Simulation summary

* Ca4ZnAl3 (Pmm2, no. 25): r2SCAN meta-GGA ħω_p 3.62 eV, Fermi velocity vF (rms) 5.29 ×10⁵ m/s, ρλ 22.1 ×10⁻¹⁶ Ω m², smallest principal plasma frequency 1.64 eV, maximum plasma frequency 5.37 eV, resistivity scaling figure of merit ρλ for the best axis 11.8 ×10⁻¹⁶ Ω m²
* NbV2Mo6 (P-1, no. 2): r2SCAN meta-GGA ħω_p 6.69 eV, Fermi velocity vF (rms) 7.00 ×10⁵ m/s, ρλ 8.18 ×10⁻¹⁶ Ω m², smallest principal plasma frequency 6.15 eV, maximum plasma frequency 7.31 eV, resistivity scaling figure of merit ρλ for the best axis 6.95 ×10⁻¹⁶ Ω m²